Simulation summary

At the DFT-r2SCAN level, an N dangling bond (backed by two Si) near the interface of Si3N4 on Si(001) (1.6 Å into the amorphous Si3N4 from interface 2, total charge -1, reaction: N-H → bare N + H in a nearby bond) (remark: one path at one site in one model; the bonds that change differ from those named; the products have a lower arrangement; not checked against measurements) shows an energy of the final state relative to the neutral passivated site alone and an electron at the conduction edge of Si of 2.55 eV.
According to r²SCAN molecular dynamics, one impact of a neutral 15 eV He atom on bare W(100) (incident along the normal, on a line that passes 1.86 Å from W at the top and 1.91 Å from W at the top, slab at 0 K, depths below the host's highest atom, negative above it) (remark: one trajectory, not a mean) has a slab kinetic energy at 0.5 fs of 0.00 eV, a slab kinetic energy at 2.9 fs of 0.00 eV, a slab kinetic energy at 5.4 fs of 0.00 eV, a slab kinetic energy at 7.8 fs of 0.00 eV, a slab kinetic energy at 10.4 fs of 0.00 eV and a slab kinetic energy at 13.2 fs of 0.02 eV.
According to DFT-r2SCAN, P on Si's site next to P on Si's site in β-Si3N4 (space group P63/m) (net spin 1 μB at charge -1 and 0 μB at charge -2) (remark: it has rearranged away from the named sites; one charge is never the lowest (negative U); such values missed their lab check) has a reorganisation energy λ for q = -1, starting at the q = -2 equilibrium geometry of 1.28 eV, a Huang–Rhys S of the final charge state -1 after a vertical transition at the geometry of charge state -2 of 26, an effective vibrational energy ħΩ of the charge -1 state along the -1/-2 configuration coordinate of 44 meV, a reorganisation energy λ for q = -2, starting at the q = -1 equilibrium geometry of 1.27 eV, a Huang–Rhys S of the final charge state -2 after a vertical transition at the geometry of charge state -1 of 22 and an effective vibrational energy ħΩ of the charge -2 state along the -1/-2 configuration coordinate of 52 meV.
At the harmonic transition-state theory on RPBE//rev-vdW-DF2 level, the reaction Rh(C2H4)2(Cp)* → Rh(C2H4)2* + (Cp)* on Rh(211) precovered with 7.3 CO per nm² (periodic surface cell of 1.78 square nanometres) (remark: an adsorbate's ring lies on the surface, and has nearly left its metal; an adsorbed state may be short-lived; only an estimate, as no saddle converged; may be too fast, as any rise to the separated fragments isn't counted; the reactant is unbound in this method, so this means little) shows a log10 of the forward rate coefficient in s⁻¹ at 200 °C of 12.9, a log10 of the forward rate coefficient in s⁻¹ at 300 °C of 12.9 and a log10 of the forward rate coefficient in s⁻¹ at 400 °C of 13.0.
At the HSE06-D3(BJ) on r²SCAN+rVV10 geometries level, one Br atom on free-standing monolayer 1H-WSe2 with two Se vacancies, one in each face and as close as they can be (at the transition state for passing through) (remark: bonds of the sheet break open; new bonds form within the sheet; an electronic state is unsure) shows a net magnetic moment of 1 μB and a calculated E_gap(Γ) for a sheet supercell of 79 atoms of 0.60 eV.
According to DFT-HSE06, one F atom replacing one O atom in amorphous In-Ga oxide (In:Ga atomic ratio 1:2) (oxygen site, original nearest neighbors: Ga 1.78 Å, In 2.05 Å, In 2.12 Å) (remark: a learned potential made the glass; not checked against measurements; one site in one model) has a Fermi level, counted upwards from the conduction band minimum, at which the ion takes two electrons and parts into a neutral O vacancy and a distant ion (charge +1) of 0.23 eV.
At the DFT-r2SCAN level, vacancy-compensated La-doped Pca2₁ HfO2, La on 12.5% of cation sites and vacancies on 3.12% of O sites ((001) film, +2% biaxial strain, one Hf28La4O62 SQS) (remark: not checked against measurements; the polar phase is strongly distorted) shows a lattice constant a of 5.395 Å, a unit-cell parameter b of 5.209 Å and a lattice constant c of 5.099 Å.
According to r²SCAN on r²SCAN+rVV10 geometries, a surface Al atom (bonded to 3 O, and to P of the adsorbate; 0.2 Å above the adsorbate-free surface's top heavy atom) beside intact adsorbed PCl3 on bare (0001) surface of α-Al2O3 (surface concentration Γ = 0.73 nm⁻²) (remark: at best metastable, as a reacted form is lower) has an atoms-in-molecules (AIM) charge on Al in the ground state of 2.44 e and a Q_Bader of Al (final state, incl. core-hole charge) of 2.82 e.
According to RPBE on r²SCAN+rVV10 geometries, one platinum atom on an unsupported 1T-phase HfSe2 monolayer with one selenium vacancy on the upper side (remark: the same calculation in r2SCAN+rVV10 missed its lab check) has a transition-state energy for passing through the sheet, relative to an adatom on the pristine sheet of -0.23 eV.
According to CCSD(T)//ωB97X-D3(BJ), the vapor-phase oxidative addition (OA) step IrCl3 + N2H4 → Ir(NH2)2Cl3 (remark: the same calculation in ωB97M-V missed its lab check on transition metals' reaction enthalpies; strong spin-orbit coupling is left out) has a molar reaction enthalpy ΔrH at T = 298 K of -306.8 kJ/mol.
At the r²SCAN+rVV10 level, the band of the bend of OH bonded to Ga (mixed with the bend of OH bonded to two Zn; one mode per cell) at the reacting site before the step O-SiH3* + H2O → O-SiH2(OH)* + H2 (earlier: SiH3(NiPr2) binds at O-H and loses NiPr2 as HNiPr2) on amorphous InGaZnO4 with 6.9 OH/nm² (slab model with a cell area of 1.2 nm²) (remark: not checked against measurements; one small patch, and a learned potential made the glass) shows an out-of-plane IR intensity per cell of 6.0 km/mol.
According to DFT-r2SCAN, an O atom (bonded to 3 In and 1 Ga; 3.16 Å from the defect) at an O vacancy (charge 0; the missing O was bonded to 1 In, 1 Ga and 1 Zn; nearest metals In at 1.8 Å, Ga at 2.0 Å, Zn at 2.2 Å, In at 3.3 Å and In at 3.5 Å) in amorphous indium gallium zinc oxide with an atomic ratio of In:Ga:Zn = 2:3:1 (remark: not checked against measurements; a learned potential made the glass; includes a lasting rearrangement of the glass; with the core hole its sign may differ) has a ΔEB(O 1s, initial state) with respect to the pristine-film O average of 0.75 eV and an initial-state O 1s core-level shift (CLS) from the same atom's binding energy in the pristine structure of -0.23 eV.
According to r²SCAN+rVV10+SOC, single Ni adatom on a freestanding 1T-SnS2 monolayer (remark: the adatom has sunk in, nearly as a split interstitial; such values missed their lab check) has an E(+/0) - E_VBM of 0.88 eV, an E_CBM - E(+/0) of 1.08 eV and a vacuum-referenced (+1/0) charge transition level of -6.23 eV.
According to DFT-r2SCAN, an In atom (bonded to 5 O and 1 H; to 6 O without the defect; 1.98 Å from the defect) at an O vacancy holding one H (charge -1; as H on metal; the missing O was bonded to 2 In, 1 Ga and 1 Zn; nearest metals Zn at 1.9 Å, In at 2.3 Å, In at 2.3 Å, Ga at 2.5 Å and In at 3.4 Å) in amorphous In-Ga-Zn oxide (In:Ga:Zn = 1:2:1) (remark: such values missed their lab check, which had only other elements; a learned potential made the glass; it may ionize in a larger cell; metals trap two of the electrons, and in HSE06 such forms are almost never as stable as charge +1) has a ¹¹⁵In nuclear quadrupole coupling constant (C_Q) of 214 MHz and an EFG tensor asymmetry of 0.37.
According to PBEsol on HSE06 geometries, osmium incorporated on the silicon sublattice in 4H-SiC (4H polytype, charge +1, spin 1/2, on the quasi-cubic site of Si, about Cs symmetry, nucleus: Os with 4 C at 1.95 to 1.98 Å, part of the defect and with the most spin) (remark: transition-metal guests' couplings missed their lab check; much of the isotropic part may be the PAW potential's error; the PAW potential made test molecules' isotropic parts too large; the orbital term is left out, and may be large; the isotropic part lacks core polarization) has a ¹⁸⁹Os HFC constant a_iso of -110 MHz.
According to DFT-HSE06, an oxygen–zirconium divacancy in HfZrO4 (hafnium zirconium oxide) (space group Pc, No. 7) (O site, CN = 1 Hf + 2 Zr, ⟨d⟩ = 2.11 Å, M = 0 μB (q = 0) and 1 μB (q = -1)) (remark: one charge is never the lowest (negative U)) has a ΔQ (0/-1) of 3.71 amu^½ Å and a maximum atomic displacement between charge states 0 and -1 of 0.51 Å.